DFT results

| formula | symmetry | system | method | density of states N(E) averaged over approximately E_F ± 0.2 eV [states/eV per atom] |
|---|---|---|---|---|
| Pd6AlSn2(10-10) slab | No. 189 | 12.1 Å thick film | SG4 | 0.361 |
| LaNi3Zn2 | - | (110) film, about 12 Å thick (on the ordered crystal's own axes), with Pt for the outermost Ni | PBEsol | 0.618 |